- Sc4Ag3Al (#166): r2SCAN meta-GGA interband ε2 (3 eV) 7.9, interband ε2 (5 eV) 7.0
- Au7In2SnSb2 (#12): r2SCAN meta-GGA interband ε2 (3 eV) 9.6, interband ε2 (5 eV) 4.7